Computed values

Formula, Space group, System, Theory, Remark, Result
NiAuSnSb, P3m1, "(11-20) surface, 8.2 Å film", PBEsol, -, electronic DOS in a window of about ±0.2 eV centered on the Fermi energy 0.608 states/eV per atom
Rh3Pt, I4/mmm, "(100) slab, 9.5 Å film", HISS, -, electronic DOS in a window of about ±0.2 eV centered on the Fermi energy 0.816 states/eV per atom
HgSnBi2, R-3m, -, optB86b-vdW, -, electronic DOS in a window of about ±0.2 eV centered on the Fermi energy 0.576 states/eV per atom; average Fermi velocity 10.09 10⁵ m/s
Ru2PtNiAl4, R-3m, "(11-20) slab, 6.3 Å film", HSE06, -, electronic DOS in a window of about ±0.2 eV centered on the Fermi energy 0.367 states/eV per atom
VWSn, I4/mmm, "(110) slab, 6.7 Å film", WC, -, electronic DOS in a window of about ±0.2 eV centered on the Fermi energy 0.916 states/eV per atom; spin polarization near E_F -11.43 %; largest local spin magnetic moment μ_spin 1.175 Bohr magnetons
NbMo6, R-3m, "(10-11) slab, 7.6 Å film", r²SCAN, -, electronic DOS in a window of about ±0.2 eV centered on the Fermi energy 0.907 states/eV per atom
Nb5V, C2/m, "(010) surface, 20.4 Å film", PBEsol, -, electronic DOS in a window of about ±0.2 eV centered on the Fermi energy 1.443 states/eV per atom
YAuCuSi2, I-4m2, "(100) surface, 8.1 Å film", r²SCAN, doubtful, electronic DOS in a window of about ±0.2 eV centered on the Fermi energy 0.395 states/eV per atom
Ca3Mg2Al, P4/mmm, "(110) slab, 5.4 Å film", r²SCAN, -, electronic DOS in a window of about ±0.2 eV centered on the Fermi energy 0.969 states/eV per atom
Pt2AgCu4, R3m, "(11-20) surface, 6.7 Å film", HSE06, -, electronic DOS in a window of about ±0.2 eV centered on the Fermi energy 0.325 states/eV per atom
Co3PtPd, R3m, "(11-20) slab, 6.6 Å film", optPBE-vdW, -, electronic DOS in a window of about ±0.2 eV centered on the Fermi energy 1.131 states/eV per atom; spin polarization near E_F -65.53 %; largest local spin magnetic moment μ_spin 1.979 Bohr magnetons
Y2ScCu3, P4/mmm, -, r²SCAN+D3(BJ)-ATM, -, electronic DOS in a window of about ±0.2 eV centered on the Fermi energy 0.582 states/eV per atom
AgSn2Bi, Cmcm, "(001) slab, 8.5 Å film", HSE06, -, electronic DOS in a window of about ±0.2 eV centered on the Fermi energy 0.472 states/eV per atom
HoCuAs2, P4/nmm, -, HSE06, -, electronic DOS in a window of about ±0.2 eV centered on the Fermi energy 0.173 states/eV per atom; spin polarization near E_F 4.93 %; largest local spin magnetic moment μ_spin 4.016 Bohr magnetons
Ta3W4, I4/mmm, "(101) slab, 9.5 Å film", r²SCAN, -, electronic DOS in a window of about ±0.2 eV centered on the Fermi energy 0.884 states/eV per atom
La2Zr3Zn2, R3m, -, HSE06, -, electronic DOS in a window of about ±0.2 eV centered on the Fermi energy 0.592 states/eV per atom